DFT results

1. L12 AlTi₃ in No. 221: DFT (PBEsol) polycrystalline longitudinal elastic wave velocity vl 6.979 km s⁻¹, speed of sound (shear waves, polycrystal) 4.018 km s⁻¹, Debye temperature derived from elastic moduli 527.1 K; vs expt.: Ti0.75Al0.25 (alloy, α2): Debye temperature = 495 K (calorimetric, low-temperature calorimetry)
2. NbSiAs in P4/nmm, +1% biaxial strain in the (001) plane: MACE-MPA-0 (machine-learned potential) strain energy 3.849 meV/atom, average in-plane stress (tensile positive) 3.760 GPa